Relaxed structures from a DFT study of Re at the coincidence interface of Ru(0001) with bcc Ta(110)

They can include metastable forms and reference structures, such as a clean host or a free molecule. Learned potentials proposed many of the starting structures, and made any amorphous part.

A periodic cell (ReRu83Ta40), relaxed in r2SCAN with the first 22 atoms held:
124
Lattice="-4.0563 7.0257 0 -6.7605 -7.0257 0 -0.5443 -0.341 24.4468" pbc="T T T"
Ta -5.84 -5.061 20.402
Ta -8.843 -3.606 20.443
Ta -6.482 -2.196 20.449
Ta -9.472 -0.865 20.43
Ta -4.063 -0.865 20.43
Ta -7.08 0.648 20.432
Ta -1.671 0.648 20.432
Ta -4.488 1.965 20.402
Ta -7.491 3.42 20.443
Ta -5.131 4.83 20.449
Ru -6.695 -4.581 22.696
Ru -5.197 -2.349 22.712
Ru -7.977 -2.241 22.729
Ru -2.569 -2.241 22.729
Ru -9.255 0.135 22.736
Ru -3.846 0.135 22.736
Ru -7.994 2.344 22.735
Ru -2.585 2.344 22.735
Ru -5.344 2.445 22.696
Ru -3.846 4.677 22.712
Ru -6.494 -0.021 22.759
Ru -1.085 -0.021 22.759
Ru -6.042 -5.842 0.427
Ru -7.425 -3.501 0.422
Ru -4.713 -3.524 0.413
Ru -8.759 -1.155 0.42
Ru -6.04 -1.188 0.426
Ru -3.351 -1.154 0.419
Ru -7.373 1.163 0.443
Ru -4.69 1.184 0.427
Ru -1.965 1.163 0.443
Ru -6.073 3.525 0.421
Ru -3.361 3.502 0.413
Ru -4.688 5.837 0.425
Ru -6.054 -4.284 2.531
Ru -4.689 -1.957 2.525
Ru -7.401 -1.949 2.526
Ru -1.993 -1.949 2.526
Ru -8.747 0.393 2.53
Ru -6.039 0.385 2.534
Ru -3.339 0.393 2.529
Ru -0.631 0.384 2.532
Ru -7.404 2.733 2.527
Ru -4.703 2.742 2.53
Ru -1.996 2.731 2.529
Ru -3.338 5.068 2.525
Ru -6.048 -5.852 4.665
Ru -7.401 -3.514 4.677
Ru -4.698 -3.511 4.674
Ru -8.753 -1.171 4.672
Ru -6.045 -1.17 4.672
Ru -3.343 -1.171 4.67
Ru -7.4 1.171 4.667
Ru -4.695 1.174 4.668
Ru -1.993 1.171 4.67
Ru -6.049 3.512 4.677
Ru -3.346 3.514 4.673
Ru -4.693 5.855 4.671
Ru -6.038 -4.295 6.816
Ru -7.389 -1.956 6.811
Ru -4.685 -1.952 6.814
Ru -1.979 -1.958 6.811
Ru -8.751 0.39 6.807
Ru -6.057 0.402 6.808
Ru -3.345 0.386 6.812
Ru -0.645 0.398 6.809
Ru -7.401 2.737 6.824
Ru -4.691 2.732 6.821
Ru -1.997 2.737 6.819
Ru -3.338 5.073 6.815
Ru -6.052 -5.866 8.918
Ru -7.397 -3.527 8.931
Ru -4.699 -3.497 8.925
Ru -8.724 -1.182 8.905
Ru -6.036 -1.156 8.916
Ru -3.306 -1.184 8.903
Ru -7.428 1.181 8.927
Ru -4.704 1.163 8.922
Ru -2.018 1.181 8.922
Ru -6.043 3.502 8.934
Ru -3.351 3.529 8.927
Ru -4.687 5.866 8.92
Re -7.26 -2.025 11.033
Ru -0.709 0.468 11.047
Ru -6.008 -4.358 11.078
Ru -10.057 -1.891 11.063
Ru -4.644 -1.883 11.062
Ru -8.79 0.32 11.065
Ru -3.392 0.334 11.058
Ru -6.125 0.466 11.056
Ru -4.65 2.672 11.075
Ru -7.447 2.772 11.078
Ru -2.029 2.789 11.083
Ru -5.917 4.999 11.084
Ta -6.058 2.708 13.345
Ta -7.41 -4.308 13.351
Ta -5.013 -2.956 13.362
Ta -8.063 -1.462 13.41
Ta -2.643 -1.468 13.379
Ta -10.871 -0.158 13.37
Ta -5.463 -0.167 13.376
Ta -8.45 1.329 13.372
Ta -3.039 1.324 13.369
Ta -3.664 4.067 13.365
Ta -5.928 -5.003 15.729
Ta -8.889 -3.631 15.736
Ta -9.452 -0.804 15.731
Ta -4.043 -0.804 15.73
Ta -6.988 0.592 15.745
Ta -1.583 0.588 15.74
Ta -4.576 2.019 15.726
Ta -7.535 3.402 15.727
Ta -5.13 4.817 15.743
Ta -6.479 -2.21 15.753
Ta -7.392 -4.326 18.055
Ta -4.986 -2.905 18.072
Ta -7.948 -1.526 18.074
Ta -2.54 -1.526 18.071
Ta -10.94 -0.097 18.069
Ta -5.531 -0.097 18.07
Ta -8.487 1.304 18.073
Ta -3.079 1.303 18.07
Ta -6.04 2.7 18.051
Ta -3.635 4.121 18.073
